Calculated properties

AlAsGaN [R3m, #160], neutral missing Ga atom, 28-atom host supercell | DFT-PBE | maximum atomic displacement in the host lattice: 0.453 Å
AlAs2In4Sb3 [Cm, #8], neutral Al self-interstitial, 30-atom host supercell | DFT-PBEsol | maximum atomic displacement in the host lattice: 1.375 Å